Calculated properties

* KNaCdSnS4 (I-4, No. 82), +0.75% shear strain between [100] and [001]: DFT-PBEsol hole mass (harmonic mean over directions) 0.838 m_e, energy relative to the unstrained cell 0.056 meV/atom, shear stress 0.092 GPa
* 2H-tungsten ditelluride: LAK hole mass (harmonic mean over directions) 0.463 m_e, median energy of the optical transitions 3.769 eV
* zinc blende gallium nitride (F-43m, No. 216), -1.6% uniaxial strain along [110]: DFT-PBEsol hole mass (harmonic mean over directions) 0.375 m_e, energy relative to the unstrained cell 2.599 meV/atom, uniaxial stress, positive in tension -4.598 GPa [measured: unstrained GaN (wurtzite, P63mc): hole mass = 0.8 m_e]
* C6Cl2N2S4 (P2_1/c, No. 14): r2SCAN+D4 (remark: doubtful) hole mass (harmonic mean over directions) 3.418 m_e